Computed values

[r²SCAN] tetragonal MnGaSn (I4/mmm): bulk modulus = 67 GPa
[r2SCAN+rVV10] orthorhombic AlOF (Pnma): bulk modulus = 143 GPa
[r²SCAN] tetragonal CoPtSn4 (P4/mmm): bulk modulus = 106 GPa
[r²SCAN] monoclinic TeSe5 (C2): bulk modulus = 14 GPa
[r²SCAN] Th3SnC (Cmcm): bulk modulus = 85 GPa
[r2SCAN+rVV10] monoclinic Cs2Mg2Te3 (C2/m): bulk modulus = 20 GPa
[r²SCAN] monoclinic Sc6Co2H (P21/c): bulk modulus = 79 GPa
[r²SCAN] cubic NaO (Pm-3m): bulk modulus = 63 GPa
[r²SCAN] cubic VCo (Fd-3m): bulk modulus = 193 GPa
[r²SCAN] monoclinic Li4Sr2MgSi2N6 (C2/m): bulk modulus = 96 GPa
[r²SCAN] VFe2AlB4 (Pmmm): bulk modulus = 242 GPa
[r²SCAN] CsMgScSe3 (Cmcm): bulk modulus = 27 GPa